Calculated properties

Crystal  Symmetry  Method  Result
In5As4P  P-4m2  r2SCAN+rVV10  magnetic moment 0.00 Bohr magnetons per atom
Cu2SeO6  C2/m  r2SCAN+rVV10  atomic volume 12.2 A^3/atom
InCrBr7  P-1  r2SCAN+U+rVV10  D_calc 4.61 g cm⁻³; E_compound − E_competing phases 19 meV atom⁻¹
L12 ZrIr3  Pm-3m  a learned potential, quasi-harmonic to first order, on a structure that the potential relaxed and DFT didn't  thermal expansion coefficient along the c axis at 300 K from a machine-learned potential 6.6 ×10⁻⁶ K⁻¹
monoclinic LuZn3WN5  P21, monoclinic  r2SCAN  atomic volume 12.9 A^3/atom
TiTcO4  P-421m  r2SCAN+U  magnetic moment 0.00 Bohr magnetons per atom
cubic CaCu3Al2Os2O12  Pn-3, cubic  r2SCAN+U  maximum local magnetic moment 1.28 μB; magnetic polarization J 0.18 T; FM stabilisation energy against the most favourable competing order -170.9 meV per magnetic atom
orthorhombic MnSnVO6  Pca21, orthorhombic  r2SCAN+U+rVV10  D_calc 5.65 g cm⁻³; E_compound − E_competing phases 32 meV atom⁻¹